Computed values

When ZrGeTe3Se in Pmn2_1 is calculated with r2SCAN+rVV10, the V/N is 30.7 Å^3/atom.
We ran r2SCAN+rVV10 on KVBr6 in I-4 and found that its V/N is 30.9 Å^3/atom.
When HgZrO3 in C2/m is calculated with r2SCAN, of the electrons alone, the double refraction is 0.372 and the refractive index n is 2.084.
We ran DFT-r2SCAN on Zr5SiSb3 in P63/mcm and found that its V/N is 21.0 Å^3/atom.